First-principles data

OFR2 predicts that TiCuSi in P63/mmc has an electronic density of states near the Fermi level (within about 0.2 eV) of 0.405 states/eV per atom.
GGA-PBEsol gives TiW2TaC4 in C2/m a V/N of 10.3 A^3/atom.
PET-OMAD-S (machine-learned potential) gives Ir7Hg in Fm-3m a V/N of 14.7 A^3/atom.
r²SCAN predicts that RhAuCu4 in Pmmm (under biaxial strain of -1.5% in the (001) plane) has a largest Au–ligand distance in the first coordination shell of 2.850 Å and a lattice strain Δd/d0 of the (001) planes of 2.226 %.